With PBEsol, we obtain for the strontium yttrium sulfide SrY2S3 in Immm an E_form of -2.11 eV per atom.